Computed values

| formula | case | theory | ¹¹B nuclear quadrupole coupling eQV_zz/h [MHz] | Voronoi atomic spin population ρ [electrons] |
|---|---|---|---|---|
| c-BN | substitutional chromium on the boron site (Cr_B), charge +1, spin 1, about Td symmetry, nucleus: B with 4 N at 1.56 to 1.57 Å, 3.62 Å from the atom with the most spin, mean of 6 alike | HSE06 hybrid DFT | -0.12 | 0.000 |